rhombohedral Sc2SnN [R-3m], (11-20) surface plane, 9.8 Å thick film
functional: optB88-vdW
work function: 3.25 eV

LaAu2Ag2 [I4/mmm], (100) surface, 10.0 Å film
functional: optB88-vdW
work function: 3.59 eV

rhombohedral Fe6Ga [R-3m], (0001) surface plane, 5.7 Å thick film
functional: hybrid DFT (HSE06)
remark: doubtful: the cells may be in different spin or electronic states, so their differences needn't come from the stated change
work function: 3.71 eV

tetragonal Cu3In [I4/mmm], (100) surface plane, 7.6 Å thick film
functional: mBEEF
remark: doubtful
work function: 4.48 eV

trigonal SrCa3Cu4 [P3m1], (11-20) surface plane, 8.3 Å thick film
functional: HISS
work function: 2.95 eV

orthorhombic HfWO4 [Cmmm], (100) surface plane, 10.2 Å thick film
functional: DFT (PBEsol)
work function: 4.80 eV

rhombohedral Pt3Zn2 [R-3m], (10-11) surface plane, 9.7 Å thick film
functional: BEEF-vdW
work function: 5.06 eV

tetragonal Mg4Pd5Cu [P4/mmm], (101) surface plane, 12.3 Å thick film
functional: optB88-vdW
work function: 3.76 eV

orthorhombic VW [Imma], (001) surface plane, 8.7 Å thick film
functional: DFT (PBEsol)
work function: 4.89 eV

tetragonal Ca5AuZn4 [P4/mmm], (110) surface plane, 7.6 Å thick film
functional: DFT (r2SCAN)
work function: 3.01 eV

Hf2TaS3Te3, point defect Sb_Te (site 2 of 3) in a sheet, substitution level 1/9
functional: r²SCAN-L
work function: 4.67 eV

tetragonal SrRhZn [P4/nmm], (100) surface plane, 6.7 Å thick film
functional: r²SCAN+rVV10+SOC
work function: 3.26 eV

tetragonal Ti4Co [I4/m], (100) surface plane, 14.0 Å thick film
functional: BEEF-vdW
work function: 3.79 eV

tetragonal Ta5Te2 [I4/mmm], isolated sheet, 1 ML
functional: HSE12s
remark: doubtful
work function: 3.90 eV

tetragonal LaFeSi3 [I4mm], (100) surface plane, 8.3 Å thick film
functional: DFT (r2SCAN)
remark: doubtful: the cells may be in different spin or electronic states, so their differences needn't come from the stated change
work function: 3.88 eV

AgP2VS6, point defect Sb_P in a sheet, substitution level 1/4
functional: DFT (LDA)
remark: not the ground state; doubtful
work function: 5.66 eV